DFT results

With transition-state theory on ωB97M-V//r2SCAN+rVV10 with a CCSD(T) cluster correction, we obtain for the reaction O-SiMe3* + NH3 → O-H* + SiMe3(NH2) (inhibitor's displacement; following O-H* + SiMe3(NMe2) → O-SiMe3* + HNMe2; the grafted Si is bonded to one O of the surface) on hydroxylated α-cristobalite SiO2(101) with 4.9 single silanols per nm² (1.63 nm² simulation cell) (remark: not checked against measurements; a higher saddle may lie on the way) a log10(rate/s⁻¹) per free site from the gas at 1 Torr, 100 °C of -15.1, a log10(rate/s⁻¹) per free site from the gas at 1 Torr, 200 °C of -11.6, a log10(rate/s⁻¹) per free site from the gas at 1 Torr, 300 °C of -9.3, a log10(rate/s⁻¹) per free site from the gas at 1 Torr, 400 °C of -7.7, a log10[k(100 °C)/s⁻¹], starting from the adsorbed state of -12.4 and a log10[k(200 °C)/s⁻¹], starting from the adsorbed state of -7.3.
Calculations on the reaction AsH3(g) → AsH2* + H* (dissociative adsorption) at the two atoms of one dimer (bare Si and bare Si) on otherwise bromine-terminated Si(001) 2x1 surface (2.36 nm² simulation cell) with transition-state theory on rev-vdW-DF2//r2SCAN+rVV10 (remark: r2SCAN+rVV10 missed its lab check on barriers) yield a log10(rate/s⁻¹) per free site from the gas at 1 Torr, 800 °C of 4.4, a log10(rate/s⁻¹) per free site from the gas at 1 Torr, 1000 °C of 4.2, a log10[k(400 °C)/s⁻¹], starting from the adsorbed state of 9.5, a log10[k(600 °C)/s⁻¹], starting from the adsorbed state of 10.2, a log10[k(800 °C)/s⁻¹], starting from the adsorbed state of 10.7 and a log10[k(1000 °C)/s⁻¹], starting from the adsorbed state of 11.0.